Computed values

Crystal & Symmetry & Case & Theory & Result \\
\hline
GeS & P4/nmm & (101) surface, ending in Ge over S & r²SCAN+rVV10 & Ge surface-atom displacement along the outward normal, referenced to the slab center -0.26 Å \\
tetragonal Ag4TeSe5(110) surface & I4/m, tetragonal & terminated by AgSe over Se & r²SCAN & Se surface-atom displacement along the outward normal, referenced to the slab center -0.11 Å; Ag surface-atom displacement along the outward normal, referenced to the slab center -0.23 Å \\
monoclinic SrAu2Al3(11-3) surface & C2/m, monoclinic & terminated by Au over Al & r²SCAN & Au surface-atom displacement along the outward normal, referenced to the slab center -0.23 Å \\
RuIn3 & P42/mnm & (111) surface, ending in half a plane of In over In & r²SCAN & In surface-atom displacement along the outward normal, referenced to the slab center -0.09 Å \\
BaAuSb & P63/mmc & (10-12) surface, ending in AuSb over 2 Ba & r²SCAN+rVV10 & Au surface-atom displacement along the outward normal, referenced to the slab center -0.46 Å; Sb surface-atom displacement along the outward normal, referenced to the slab center 0.00 Å \\
Nd2AuP2O & C2/m & (40-3) surface, ending in P over O & r²SCAN & P surface-atom displacement along the outward normal, referenced to the slab center -0.17 Å \\
orthorhombic CaNb2O4(102) surface & Pbcm, orthorhombic & terminated by 2 Nb over Ca & r²SCAN & Nb surface-atom displacement along the outward normal, referenced to the slab center -0.07 Å \\
monoclinic AgTiO(AsO4) & C2/c, monoclinic & (110) surface plane, terminated by O over AgOAs & r²SCAN & O surface-atom displacement along the outward normal, referenced to the slab center -0.07 Å \\